First-principles data

r²SCAN gives Y replacing Ca in cubic Ca-Mg-Al compound CaMgAl4 in F-43m, no. 216 (1 in 8) (remark: doubtful) a N(E) within ~0.4 eV of EF of 0.496 states/eV per atom.

HSE predicts that rhombohedral IrNiSi4 (iridium nickel silicide) in R-3m, no. 166 has a N(E) within ~0.4 eV of EF of 0.185 states/eV per atom.

HISS gives trigonal La9In3N2 (lanthanum indium nitride) in P-3m1, no. 164 a N(E) within ~0.4 eV of EF of 0.541 states/eV per atom.

HSE gives Ti2RuZn in P4/mmm a N(E) within ~0.4 eV of EF of 0.315 states/eV per atom.

BEEF-vdW predicts that Ir replacing Os in tetragonal CsRb2OsO4 (cesium rubidium osmium oxide) in I-4m2, no. 119 (1 in 4) has a N(E) within ~0.4 eV of EF of 0.379 states/eV per atom, a near-EF spin polarization of 70.85 %, a total spin moment ms of the cell of 5.001 μB and a highest spin moment of any atom of 1.214 μB.

MS2 gives cubic ordered Ti3Te0.5Se0.5 in Pm-3, no. 200 a N(E) within ~0.4 eV of EF of 1.280 states/eV per atom.

r²SCAN gives neutral interstitial H in monoclinic Al4NAs3 in C2, no. 5 (48-atom cell) a N(E) within ~0.4 eV of EF of 0.138 states/eV per atom.

r2SCAN+rVV10 predicts that TaNbC2 in P-6m2 (remark: doubtful) has a N(E) within ~0.4 eV of EF of 0.365 states/eV per atom.

MS2 predicts that In substituting for Al in Sr3Al2Sn4 in C2/m (1 in 6) has a N(E) within ~0.4 eV of EF of 0.218 states/eV per atom.

r²SCAN gives monoclinic NbV3O8 (niobium vanadium oxide) in Pm, no. 6 a N(E) within ~0.4 eV of EF of 0.354 states/eV per atom, a near-EF spin polarization of 99.89 % and a highest spin moment of any atom of 1.236 μB.

HSE gives Mg4Ag2Cu in R-3m a N(E) within ~0.4 eV of EF of 0.286 states/eV per atom.

AM05 predicts that Pb replacing Sn (5-fold site) in orthorhombic Ba-Pd-Sn-Bi compound Ba2Pd4Sn3Bi in C222, no. 21 (1 in 9) has a N(E) within ~0.4 eV of EF of 0.517 states/eV per atom.

r²SCAN predicts that Ti2Mo2Ru in I4/mmm has a N(E) within ~0.4 eV of EF of 0.527 states/eV per atom.

optB88-vdW predicts that hexagonal Lu-Au compound Lu3Au5 in P-62m, no. 189 has a N(E) within ~0.4 eV of EF of 0.522 states/eV per atom.

HSE predicts that tetragonal Hf-In compound HfIn2 in I4_1/amd, no. 141 has a N(E) within ~0.4 eV of EF of 0.311 states/eV per atom.

r²SCAN predicts that Rh replacing Pt in orthorhombic PtSi (25% Rh) has a N(E) within ~0.4 eV of EF of 0.218 states/eV per atom.